First-principles data

With SCAN, we obtain for MgZrTiO5 [Amm2, no. 38] (remark: doubtful: it includes the strain energy of another functional's geometry) an enthalpy of formation of -3.5 eV per atom.
Calculations on TiGeSi [Fdd2, no. 43] with PET-OMAD-S (machine-learned potential) yield an enthalpy of formation of -0.6 eV per atom.